Crystal & Symmetry & Theory & Remark & Enthalpy of mixing ΔH$_{mix}$ from the Pmm2 end members Sc$_2$InAlN$_4$ and Sc$_2$InGaN$_4$ [meV per atom] \\
\hline
Sc4In2AlGaN8 & Fmm2 & HSE03 & doubtful: it includes the strain energy of another functional's geometry & -1.357 \\